Computed values

Formula	Case	Method	Remark	Interfacial Ga–Ru contact density (Ga in the film, Ru in the electrode) [per nm²]	Shortest Ga(film)–Ru(electrode) distance [angstrom]	Average Ga(film)–Ru(electrode) contact distance [angstrom]	Interfacial Ga–Al contact density (Ga in the film, Al in the electrode) [per nm²]	Shortest Ga(film)–Al(electrode) distance [angstrom]	Average Ga(film)–Al(electrode) contact distance [angstrom]
RuAl(110)/wz-GaN(0001)/RuAl(110) stack in short circuit	8 cation planes thick, CsCl-type RuAl strained to fit the film, abrupt single-domain model, at the interface that the polarization points toward	r²SCAN+rVV10	not checked against measurements; the electrode is strained by up to 7.6%; the film reconstructed here	20.5	2.64	2.86	9.1	2.70	2.76